Computed values

Formula, Symmetry, Case, Theory, Remark, Result
monoclinic Na4InGa3Bi2Sb14, #6, temperature: 300, r2SCAN+rVV10, -, lattice thermal conductivity along c at 300 K by the Boltzmann equation in r2SCAN 0.31 W/(m K)
AlSbO4, Cmmm, temperature: 300, r2SCAN meta-GGA, -, lattice thermal conductivity along c at 300 K by the Boltzmann equation in r2SCAN 57.86 W/(m K)
orthorhombic CsYZnSe3, #63, -, r2SCAN+rVV10, -, formation energy -1.66 eV/atom
tetragonal Ge3SiS8(112) slab, #82, -, r2SCAN+rVV10, may be polar, surface energy 0.65 J/m2
orthorhombic Li3Mn3Sn2(021) slab, #65, -, r2SCAN meta-GGA, -, work function 2.74 eV
monoclinic Nb3V3O8, #4, -, r2SCAN+U, -, shear modulus 114 GPa; Young's modulus 280 GPa
tetragonal Mg7NiO8, #123, -, r2SCAN+U, -, formation energy -2.82 eV/atom
triclinic InPSe2S2, #1, -, r2SCAN+rVV10, -, computed band gap 2.23 eV
orthorhombic HgZn2Se3, #44, -, r2SCAN meta-GGA, -, formation energy -0.64 eV/atom
tetragonal Y2GaAl5, #139, -, r2SCAN meta-GGA, -, volume 19.0 Å³/atom
cubic aluminium fluoride, #227, -, DD-r2SCANH, -, excess of the least direct gap over the band gap by DD-r2SCANH 0.43 eV
hexagonal Zr2B2N, #187, -, r2SCAN meta-GGA, -, magnetic moment 0.00 μB/atom
rhombohedral ZrTiN2, #166, -, r2SCAN meta-GGA, -, density 6.43 g/cm³; energy above competing phases 60 meV/atom; cohesive energy 6.88 eV/atom; states at Fermi level 0.39 per eV per atom
orthorhombic ZnBe2O3, #36, -, r2SCAN meta-GGA, -, magnetic moment 0.00 μB/atom
rhombohedral YScTe2, #166, -, r2SCAN meta-GGA, -, redness a* less yellowness b* 28
AlAsO4, I41md, (310) surface, r2SCAN meta-GGA, -, surface energy 1.33 J/m2